DFT results

| formula | symmetry | system | theory | WF [eV] |
|---|---|---|---|---|
| SrLaCuTiO6 | P2/c | (4 1 1) face | r2SCAN | 5.54 |
| Zn3SbTe2 | Imm2 | (010) surface | r²SCAN+rVV10 | 5.08 |
| NiInSb2 | I-42d | (1 1 0) face, treated as non-magnetic | r²SCAN+rVV10 | 4.43 |
| Cu2AsO4 | I41/amd | (0 0 1) face | r2SCAN | 6.01 |